First-principles data

Calculations on the surface reaction Ir(CH2CHCH2)(CO)3(ads) → Ir(CO)3(ads) + CH2CHCH2(ads) on CO-covered Ir(111) (5.6 CO per nm²) (1.61 nm² cell) with harmonic transition-state theory on RPBE//rev-vdW-DF2 (remark: a bond is so stretched that an adsorbate may be little more than its pieces; a ligand is bound by another atom than usual; an adsorbed state may be short-lived; the barrier may be far too high, as the path may not begin at the reactant's lowest pose; may be too fast, as any rise to the separated fragments isn't counted) yield a log10 of the forward rate constant in s⁻¹ (200 °C) of -2.2, a log10 of the forward rate constant in s⁻¹ (300 °C) of 0.5 and a log10 of the forward rate constant in s⁻¹ (400 °C) of 2.3. With harmonic transition-state theory on optB88-vdW//rev-vdW-DF2, we obtain for the surface reaction (CH3)2NNH2(ads) → N(CH3)2(ads) + NH2(ads) on NH-covered Rh(111) (7.9 NH per nm²) (1.01 nm² cell) (remark: the same calculation in rev-vdW-DF2 missed its lab check on clean surfaces' barriers; the layer rearranges into a higher form than its reference, and a lower one may exist; may be too fast, as any rise to the separated fragments isn't counted) a log10 of the forward rate constant in s⁻¹ (200 °C) of -2.2, a log10 of the forward rate constant in s⁻¹ (300 °C) of 0.1, a log10 of the forward rate constant in s⁻¹ (400 °C) of 1.7 and a log10 of the reaction probability per collision from the gas (300 °C, if the layer doesn't block it) of -10.3.